Simulation summary

With r2SCAN, we obtain for a gold substitutional on zinc in ordered ZnSe0.25S0.75 [P-43m] (an ordered alloy) (remark: this charge state isn't settled) a QTAIM charge of the Au atom with the defect in the +1 charge state of 0.31 e.
With r2SCAN, we obtain for a gold substitutional on zirconium in ordered PbZr0.5Ti0.5O3 [R3m] a QTAIM charge of the Au atom with the defect in the +1 charge state of 1.70 e and a QTAIM charge of the Au atom with the defect in the -3 charge state of 0.41 e.
With r2SCAN, we obtain for a gold interstitial in zincblende gallium monophosphide a QTAIM charge of the Au atom with the defect in the +1 charge state of -0.31 e, a QTAIM charge of the Au atom with the defect in the 0 charge state of -0.33 e and a QTAIM charge of the Au atom with the defect in the -1 charge state of -0.33 e.
With r2SCAN, we obtain for interstitial Au in InAl3P4 [P-43m] (an ordered alloy) a QTAIM charge of the Au atom with the defect in the +1 charge state of -0.64 e, a QTAIM charge of the Au atom with the defect in the 0 charge state of -0.57 e and a QTAIM charge of the Au atom with the defect in the -1 charge state of -0.56 e.